{"formula": "Ti5Ge4", "sg": "Pnma, #62", "xc": "r2SCAN meta-GGA", "shear modulus [GPa]": 86, "modulus of elasticity [GPa]": 214}
{"formula": "FeCo2B", "sg": "Pnma, #62", "xc": "r2SCAN meta-GGA", "shear modulus [GPa]": 112, "modulus of elasticity [GPa]": 290}
{"formula": "Zr3Ti2Ga3", "sg": "P63/mcm, #193", "xc": "r2SCAN meta-GGA", "shear modulus [GPa]": 76, "modulus of elasticity [GPa]": 188}
{"formula": "Li5IrZn2", "sg": "Pbam, #55", "xc": "r2SCAN meta-GGA", "shear modulus [GPa]": 16, "modulus of elasticity [GPa]": 43}
{"formula": "Hf3Ni4As4", "sg": "Immm, #71", "xc": "r2SCAN meta-GGA", "shear modulus [GPa]": 64, "modulus of elasticity [GPa]": 169}
{"formula": "Ba2GeS4", "sg": "Pnma", "xc": "r2SCAN+rVV10", "shear modulus [GPa]": 14, "modulus of elasticity [GPa]": 38}
{"formula": "Ba2CaSi4P6", "sg": "P21/m, #11", "case": "NSP calculation", "xc": "r2SCAN meta-GGA", "shear modulus [GPa]": 30.4, "modulus of elasticity [GPa]": 76.7}
{"formula": "Li3SrCuN2", "sg": "Imma", "xc": "r2SCAN meta-GGA", "shear modulus [GPa]": 37, "modulus of elasticity [GPa]": 94}
{"formula": "Sc3CuO", "sg": "Cmcm, #63", "xc": "r2SCAN meta-GGA", "shear modulus [GPa]": 55, "modulus of elasticity [GPa]": 140}
{"formula": "NaMnCrF6", "sg": "P321, #150", "xc": "r2SCAN+U", "shear modulus [GPa]": 22, "modulus of elasticity [GPa]": 59}
{"formula": "Cu2Sb-type manganese aluminum germanide", "sg": "P4/nmm, #129", "xc": "r2SCAN meta-GGA", "shear modulus [GPa]": 72, "modulus of elasticity [GPa]": 177}
{"formula": "Fe4Ni15Rh", "sg": "P4/mmm", "xc": "r2SCAN meta-GGA", "shear modulus [GPa]": 101, "modulus of elasticity [GPa]": 263}
{"formula": "La2TcN3", "sg": "Immm, #71", "xc": "r2SCAN meta-GGA", "shear modulus [GPa]": 86, "modulus of elasticity [GPa]": 219.3}
{"formula": "Li2HgSnSe4", "sg": "I-42m, #121", "xc": "r2SCAN+rVV10", "shear modulus [GPa]": 14, "modulus of elasticity [GPa]": 37}
{"formula": "GeAs2Te4", "sg": "R-3m, #166", "xc": "r2SCAN+rVV10", "shear modulus [GPa]": 22.5, "modulus of elasticity [GPa]": 56.1}
{"formula": "NbCoB2", "sg": "Pnma, #62", "xc": "DFT (PBEsol)", "shear modulus [GPa]": 186, "modulus of elasticity [GPa]": 462}
{"formula": "Fe3Pd4Cu", "sg": "P4/mmm, #123", "xc": "r2SCAN meta-GGA", "shear modulus [GPa]": 72, "modulus of elasticity [GPa]": 190}
{"formula": "Ba2MgH6", "sg": "P-3m1, #164", "xc": "r2SCAN+rVV10", "shear modulus [GPa]": 35, "modulus of elasticity [GPa]": 81}
{"formula": "Mn2Be3B2", "sg": "Cmmm, #65", "xc": "r2SCAN meta-GGA", "shear modulus [GPa]": 152, "modulus of elasticity [GPa]": 338}
{"formula": "LaNi2Al5", "sg": "Immm, #71", "xc": "r2SCAN meta-GGA", "shear modulus [GPa]": 67, "modulus of elasticity [GPa]": 165}
{"formula": "CoTi4S8", "sg": "C2/m", "xc": "r2SCAN meta-GGA", "shear modulus [GPa]": 48, "modulus of elasticity [GPa]": 115}
{"formula": "Tl4Ni7(PO4)6", "sg": "Cm", "xc": "r2SCAN+U", "shear modulus [GPa]": 48, "modulus of elasticity [GPa]": 125}
{"formula": "BaAu2Cd5", "sg": "Immm, #71", "xc": "r2SCAN meta-GGA", "shear modulus [GPa]": 18, "modulus of elasticity [GPa]": 48}
{"formula": "Na2B2Se7", "sg": "C2/c, #15", "xc": "r2SCAN meta-GGA", "shear modulus [GPa]": 10, "modulus of elasticity [GPa]": 26}